Within r2SCAN+DMFT on the frontier bands at 600 K, paramagnetic, GeMoO4 (I41md) is found to have a gap of the paramagnet by DMFT on the frontier bands of 1.38 eV and a lasting local moment by DMFT on the frontier bands of 2 μB.

Within r2SCAN+rVV10, the rocksalt lanthanum antimonide (100) surface is found to have a surface energy of 0.68 J/m².

Mg7Al22O40 (Cm) was studied in HSE06, where its calculated band gap equals 5.60 eV.

C15 Ni2Y was studied in PBEsol+DMFT at 600 K with a fixed double counting, paramagnetic, where its paramagnet's gap by DMFT equals 0.0 eV, its mass enhancement by DMFT equals 1.22, its electronic heat capacity coefficient γ by DMFT, per formula unit equals 3.1 mJ/(mol K²), its largest instantaneous local moment along one axis by DMFT equals 1.02 μB and its paramagnet's largest lasting local moment along one axis by DMFT equals 0.00 μB.

The (10-10) surface of Mg2In (P-62m) was studied in r2SCAN, where its surface energy equals 0.66 J/m².

Within r2SCAN, a (332)-oriented surface of dicobalt boride (Co2B) (No. 140) is found to have a surface energy of 2.77 J/m².

double perovskite TaScCa2O6 was studied in HSE06, where its calculated least direct gap equals 5.46 eV and its calculated band gap with spin-orbit coupling equals 5.40 eV.

Zr2HfN4 (No. 63) was studied in HSE06, where its calculated least direct gap equals 0.97 eV.